When one impact of a neutral 25 eV O atom on (100) face of TiN with no adsorbed species (incident along the normal, aimed at a point 0.1 Å from the highest Ti atom, on a line that passes 0.10 Å from Ti 0.2 Å below the top and 0.10 Å from N 2.2 Å below the top, slab at 0 K) is calculated with r2SCAN molecular dynamics (remark: the pseudopotentials make the closest collision's repulsion too high; one trajectory, not a mean), the O projectile depth at deepest penetration (from the topmost host atom, positive downward) is -0.86 Å, the closest-approach distance r_min of the projectile to any nitrogen atom is 2.25 Å, the closest-approach distance r_min of the projectile to any titanium atom is 1.03 Å, the maximum E_recoil over all Ti atoms of the slab is 14.38 eV and the maximum E_recoil over all N atoms of the slab is 1.52 eV.